DFT results

Mo(CH2CHCH2)(CO)(ads) → Mo(CO)(ads) + CH2CHCH2(ads) on Mo(110) by rev-vdW-DF2 (remark: this method puts whole depositions too far uphill) -> reaction energy for separately adsorbed reactants and products 0.24 eV
Co(0001) (clean surface), reaction [C5H7O2]* + Ru(tmm)(CO)3 → [C5H7O2]Ru(tmm)(CO)2* + CO (Ru(tmm)(CO)3 = tricarbonyl(trimethylenemethane)ruthenium) at a full inhibitor layer of acetylacetone (enol) (bound by Hacac → C5H7O2* + ½ H2; 2.7 per nm²), 1.47 nm² supercell by optB88-vdW//r²SCAN+rVV10 (remark: not checked against measurements) -> energy of the adsorbed products relative to the separated reactants 0.96 eV
Si(100)-(2×1) slab fully Cl-capped at the dimers, one Cl per dimer atom, etch step (*Si)SiCl3 + Cl(g) → *Si• + SiCl4(g) (Cl• breaking the last Si-Si back bond; once the site has reacted with 2 Cl2), 1.18 nm² surface cell by rev-vdW-DF2//r²SCAN+rVV10 (remark: not checked against measurements; includes the strain of a crowded layer; its electronic state is in doubt; without the halogen atom's spin-orbit coupling) -> ΔE_rxn (separated reactants → adsorbed products, before desorption) -4.58 eV
the reaction Mo(NH)F6* + H* → Mo(NH)F5* + HF* on Mo/N-terminated β-Mo2N(001) by rev-vdW-DF2 (remark: this method puts whole depositions too far uphill) -> reaction energy for separately adsorbed reactants and products 0.05 eV
α-cristobalite SiO2(101) with 4.9 single silanols per nm², reaction O-SiCl3* + NH3 → O-SiCl2(NH2)* + HCl (co-reactant's ligand exchange; following O-H* + SiCl4 → O-SiCl3* + HCl; the grafted Si is bonded to one O of the surface), 1.63 nm² cell by r²SCAN+rVV10 (remark: not checked against measurements) -> energy of the separated products relative to the separated reactants 0.05 eV, energy of the separated products relative to the separated reactants, at the best site found -0.05 eV, ΔE_rxn from the separated reactants to the adsorbed products, prior to desorption -0.50 eV, desorption energy of the gaseous product 0.54 eV
clean (100)-oriented TiN surface, reaction Ru(tmm)(CO)3 → Ru(tmm)(CO)2* + CO* (Ru(tmm)(CO)3 = tricarbonyl(trimethylenemethane)ruthenium) at a full inhibitor layer of HCOOH (bound by HCOOH → CHO2* + ½ H2; 5.6 per nm²), less one molecule per cell,, 1.78 nm² supercell by r²SCAN+rVV10 (remark: not checked against measurements) -> energy of the adsorbed products relative to the separated reactants -0.01 eV
Ru(0001) with 1.0×10¹⁴ cm⁻² F adsorbed on the terrace, etch step *RuO3 + *F → RuO3F(g) (the Ru is an adatom, and takes F from the terrace), 1.01 nm² surface cell by rev-vdW-DF2//r²SCAN+rVV10 (remark: not checked against measurements; a structure isn't fully relaxed) -> E_rxn to the adsorbed product (lowest-energy configuration found) 0.29 eV
Al(N(CH3)2)3* + TiF4* → Al(N(CH3)2)3F* + TiF3* on the Al-terminated γ-TiAl(110) surface by optB88-vdW//rev-vdW-DF2 (remark: this method puts whole depositions too far uphill) -> reaction energy for separately adsorbed reactants and products 0.57 eV